First-principles data

r2SCAN predicts that rhombohedral InGa4P3As2 (space group R3m, no. 160) has a calculated smallest valence-to-conduction band gap at the same k-point of 1.195 eV. r2SCAN gives orthorhombic Co2C (space group Pnnm, no. 58) (-2.4% uniaxial deformation along [100]) a calculated bandgap energy of 0.00 eV.